Simulation summary

## cubic GaAs, Hf_Ga
DD-RSH-CAM results
zero-phonon line (ZPL) for hole capture at q = 0: 1.37 eV
d_FC (hole capture, initial charge state 0): 0.12 eV
⟨ħω⟩ (h⁺ capture, initial q = 0): 24 meV
lower bound on the Huang–Rhys factor S for hole capture in charge state 0: 4.9
ΔE_b (classical, nonradiative hole capture, q = 0): 3.32 eV
E_em (radiative h⁺ capture, initial charge 0): 1.25 eV

## BaSi7N10 (Pc), S_N, site 2a at 0.22 0.16 0.34
r2SCAN with HSE06 band edges results
remark: further charges may be stable
zero-phonon line (ZPL) for hole capture at q = 0: 4.04 eV
d_FC (hole capture, initial charge state 0): 1.41 eV
⟨ħω⟩ (h⁺ capture, initial q = 0): 67 meV
lower bound on the Huang–Rhys factor S for hole capture in charge state 0: 21.1
ΔE_b (classical, nonradiative hole capture, q = 0): 1.23 eV
E_em (radiative h⁺ capture, initial charge 0): 2.63 eV

## Cu2InGaS4 (I-4), Sn on In's site
r2SCAN with HSE06 band edges results
zero-phonon line (ZPL) for hole capture at q = 0: 1.25 eV
d_FC (hole capture, initial charge state 0): 0.42 eV
⟨ħω⟩ (h⁺ capture, initial q = 0): 29 meV
lower bound on the Huang–Rhys factor S for hole capture in charge state 0: 14.5
ΔE_b (classical, nonradiative hole capture, q = 0): 0.40 eV
E_em (radiative h⁺ capture, initial charge 0): 0.82 eV

## SrZr4(AsO4)6 (R-3), Li_Sr
r2SCAN with HSE06 band edges results
zero-phonon line (ZPL) for electron capture at q = 0: 4.87 eV
relaxation energy for electron capture in charge state 0: 1.64 eV
average phonon energy for electron capture in charge state 0: 62 meV
lower bound on the Huang–Rhys factor S for electron capture in charge state 0: 26.4
classical ΔE_b for nonradiative electron capture at charge 0: 1.58 eV
emission peak energy for radiative electron capture in charge state 0: 3.23 eV

## Bi2GeO5 (Cmc2_1), Bi_Ge
r2SCAN with HSE06 band edges results
zero-phonon line (ZPL) for electron capture at q = 0: 2.51 eV
relaxation energy for electron capture in charge state 0: 1.17 eV
average phonon energy for electron capture in charge state 0: 42 meV
classical ΔE_b for nonradiative electron capture at charge 0: 0.38 eV
emission peak energy for radiative electron capture in charge state 0: 1.33 eV
free-to-bound emission linewidth at 300 K (electron capture in charge state 0): 0.64 eV

## KNaNdTaO5 (P4/nmm), Ti on Ta's site
r2SCAN with HSE06 band edges results
zero-phonon line (ZPL) for electron capture at q = 0: 3.87 eV
relaxation energy for electron capture in charge state 0: 1.47 eV
average phonon energy for electron capture in charge state 0: 50 meV
lower bound on the Huang–Rhys factor S for electron capture in charge state 0: 29.5
classical ΔE_b for nonradiative electron capture at charge 0: 0.98 eV
emission peak energy for radiative electron capture in charge state 0: 2.40 eV

## BaMg3(CO3)4 (R32), V_Ba
r2SCAN with HSE06 band edges results
remark: further charges may be stable
zero-phonon line (ZPL) for electron capture at q = -1: 4.75 eV
relaxation energy for electron capture in charge state -1: 1.35 eV
average phonon energy for electron capture in charge state -1: 103 meV
lower bound on the Huang–Rhys factor S for electron capture in charge state -1: 13.1
classical ΔE_b for nonradiative electron capture at charge -1: 2.14 eV
emission peak energy for radiative electron capture in charge state -1: 3.40 eV

## ordered Sb2Se0.75S2.25 (P-1), S_i
r2SCAN+rVV10 with HSE06 band edges results
remark: further charges may be stable
zero-phonon line (ZPL) for electron capture at q = +4: 1.22 eV
relaxation energy for electron capture in charge state +4: 0.32 eV
average phonon energy for electron capture in charge state +4: 27 meV
lower bound on the Huang–Rhys factor S for electron capture in charge state +4: 11.7
classical ΔE_b for nonradiative electron capture at charge +4: 0.64 eV
emission peak energy for radiative electron capture in charge state +4: 0.90 eV